Simulation summary

Task: estimate the r²SCAN result for a Se atom occupying a N lattice site in orthorhombic Si2CN4 (Aea2, No. 41) (Wyckoff 8b site, 1-fold coordinated by C, mean neighbour distance 1.21 Å).
Answer: Q_Bader(Se), q = +1 0.02 e, Q_Bader(Se), q = 0 -0.45 e and Q_Bader(Se), q = -1 -1.16 e

Q: What does HSE give for the H interstitial paired with an Al atom occupying a Ti lattice site in rutile (TiO2) (charge -1, spin 1/2, about C1 symmetry, nucleus: Ti with 6 O at 1.87 to 2.05 Å, 2.89 Å from the atom with the most spin) (remark: hardly checked against measurements for such a metal; much of the isotropic part may be the PAW potential's error; the orbital term is left out, and may be large)?
A: The principal value of A(⁴⁷Ti) with the smallest magnitude is -0.88 MHz, the intermediate-magnitude principal value of the ⁴⁷Ti hyperfine tensor is 0.91 MHz, the largest-magnitude principal value of the ⁴⁷Ti hyperfine tensor is 2.65 MHz and the core spin-polarisation contribution to the ⁴⁷Ti Fermi contact term is 3.98 MHz.

Task: estimate the r2SCAN+rVV10 result for charge-compensated Ba-doped tetragonal Hf0.5Zr0.5O2 (P42/nmc) with Ba on 3.12% of cation sites and vacancies on 1.56% of O sites (epitaxially strained to the (111) plane of the polar phase at +2% biaxial strain, in its own lowest-energy orientation, single Zr16Hf15BaO63 SQS) (remark: this method missed its lab check; the tetragonal cell is distorted, and is tetragonal only on average).
Answer: total energy relative to the ferroelectric orthorhombic (Pca2_1) film 37.5 meV per formula unit

Q: What does r2SCAN+rVV10 give for the band of the symmetric Si-H stretch of SiH3 bonded to Ge (2 modes per cell) at the reacting site after the step Si2H6(g) → SiH3* + SiH3* (at neighbouring atoms of two dimers in one row (bare Ge and bare Ge)) on Si(001)-(2×1):H surface (termination intact outside the sites involved) (2.4 nm² surface cell) (remark: not checked against measurements; the product may have lower forms)?
A: The surface-normal component of the infrared intensity per cell is 37 km/mol.

Q: What does DD-PBE0 on HSE06 geometries give for the N vacancy paired with a S atom occupying a N lattice site in wurtzite GaN (charge +1, spin 1/2, about C1 symmetry, nucleus: N with 4 Ga at 1.93 to 1.95 Å, 1.93 Å from the atom with the most spin)?
A: The a_iso(¹⁴N) is 24.2 MHz, the nitrogen-14 anisotropic hyperfine parameter (A∥ − a)/2 is 2.90 MHz, the ¹⁴N quadrupole coupling constant e²qQ/h is 0.27 MHz and the Voronoi atomic spin population ρ is 0.064 electrons.

Q: What does HSE06 at r2SCAN's lattice give for a Si atom occupying an In lattice site in zincblende InP (charge +1, Td symmetry, local vibrational mode: the highest of 2 found about its light atoms, 3-fold degenerate) (remark: further local modes may be missing)?
A: The harmonic vibrational frequency (64-site supercell, single k-point) is 419 cm⁻¹.

Task: estimate the HSE06 ΔSCF on r2SCAN+rVV10 geometries result for a C atom (in a molecule with no bond to the surface; bonded to 3 H and Al; one of 3 alike) of intact adsorbed Al2Me6 on hydroxylated (0001) surface of α-Al2O3 with a bridging OH density of 15.3 nm⁻² (adsorbate coverage of 0.73 per nm²) (remark: not checked against measurements; partly dissociated, with a bond stretched by over 18%).
Answer: core-level C 1s binding-energy shift (relative to C bonded to 3 H and Al in gaseous Al2Me6) -1.83 eV

Task: estimate the r²SCAN result for one carbon atom introduced into the amorphous Ti47N33O20 structure (averaged over amorphous models, bottleneck saddle of the minimum-barrier percolation path) (remark: a learned potential made the glass).
Answer: C–host nearest-neighbor distance 1.70 angstrom and coordination number of C 5.3

Task: estimate the binary-encounter-Bethe (BEB) theory on G0W0 levels//ωB97X-D3(BJ) result for gaseous NbCl5(PH3) (name: pentachloro(phosphine)niobium) (remark: not checked against measurements).
Answer: ⟨σ_ion v⟩ for Maxwellian electrons at kT_e = 2 eV 5.8e-16 m³/s, ⟨σ_ion v⟩ for Maxwellian electrons at kT_e = 3 eV 5.5e-15 m³/s, ⟨σ_ion v⟩ for Maxwellian electrons at kT_e = 5 eV 3.8e-14 m³/s and ⟨σ_ion v⟩ for Maxwellian electrons at kT_e = 10 eV 2e-13 m³/s

Task: estimate the LAK ΔSCF on r2SCAN geometries result for an O atom (bonded to 2 Hf at 1.92 to 2.01 Å with an angle of 130°; 2.6 Å from the defect's centre; 4.2 Å into the amorphous HfO2 from the electrode's outer plane) at F on O's site (2.0 Å into the amorphous HfO2 from the electrode's outer plane) in a stack of TiN(001)/a-HfO2/TiN(001) stack (remark: atoms' shifts narrowly missed their lab check; one small model of the interface; the stack has a lower, rebuilt form; the shift's zero is unsure by a few tenths of an eV).
Answer: ΔBE(O 1s) vs. the defect-free a-HfO2 average at 3–5.5 Å from the metal -0.42 eV

Q: What does PBEsol ΔSCF on r2SCAN+rVV10 geometries give for a Hf atom (bonded to 3 N and 2 C, and to 2 O of the surface) of intact adsorbed HfCp(NMe2)3 on hydroxylated m-HfO2(001) at a bridging OH coverage of 7.6 nm⁻² (adsorbate coverage of 0.95 per nm²) (remark: its lab check passed, but had no case like this; partly dissociated, with a bond stretched by over 18%; at best metastable, as a reacted form is lower; less sure for a transition metal in a compound)?
A: The Hf 4f7/2 BE shift from the substrate signal is -0.64 eV.

Q: What does rev-vdW-DF2 give for the reaction Pt(CH3)2(Cp)* → Pt(CH3)2* + (Cp)* on Pt(111)?
A: The breaking Pt-C bond distance at the TS is 2.41 angstrom, the transition-state imaginary-mode wavenumber with immobile slab atoms, sign dropped is 92 cm⁻¹, the transition-state net Bader charge of the adsorbate is 0.25 e and the zero-point vibrational energy correction to the forward reaction barrier is -0.07 eV.

Task: estimate the ωB97X-D3(BJ) result for the product complex of the gas-phase ligand exchange Hf(N(CH3)2)4 + Al(CH3)2Cl → Hf(N(CH3)2)3Cl + Al(N(CH3)2)(CH3)2 (calculated as a singlet).
Answer: Al-N bond distance (bond that forms during the reaction) 1.94 angstrom and aluminum-nitrogen bond order from Mayer analysis for the bond that the reaction forms 0.59

Task: estimate the PBEsol on HSE06 geometries result for interstitial O (charge -2; 2.7 Å into the amorphous HfO2 from the interface; nearest its centre are O at 0.0 Å, Hf at 2.1 Å and Hf at 2.1 Å) in a stack of amorphous HfO2 on amorphous In3GaZn2O8 (remark: atoms' shifts narrowly missed their lab check; one small model of the interface; includes a wider rearrangement of the stack; atoms move off their sites).
Answer: defect-induced O 1s BE shift in the initial-state approximation (one atom, 3.6 Å from the defect center) -0.14 eV, defect-induced Hf 4f BE shift in the initial-state approximation (one atom, 3.7 Å from the defect center) -0.17 eV and defect-induced Zn 2p BE shift in the initial-state approximation (one atom, 3.8 Å from the defect center) -0.26 eV

Q: What does r2SCAN+rVV10 give for the band of the O-H stretch of OH bonded to Hf and Si (one mode per cell) at the reacting site before the step Hf-O-H* + ZnEt2 → Hf-O-ZnEt* + C2H6 (earlier: HfCl4 binds at O-H and loses Cl as HCl, then H2O replaces the grafted group's Cl with OH, releasing HCl (three times)) on SiO2(101) (α-cristobalite, 4.9 single silanols/nm²) (1.6 nm² surface cell) (remark: such values missed their lab check in r2SCAN+rVV10)?
A: The wave number (harmonic) is 3693 cm⁻¹, the anharmonic wavenumber ν̃_anh (Morse approximation) is 3501 cm⁻¹ and the harmonic wavenumber ν̃ of the deuterated analogue (D instead of H) is 2688 cm⁻¹.

Task: estimate the r²SCAN result for Ge substituting for Al at the (101)[010] symmetric tilt grain boundary in θ-CuAl2 (substituting on the most compressed Al site, one solute atom per 0.92 nm²) (remark: not checked against measurements; a lower structure of the clean boundary exists).
Answer: segregation energy relative to a substitutional site in bulk CuAl2 (negative = favorable segregation) 0.09 eV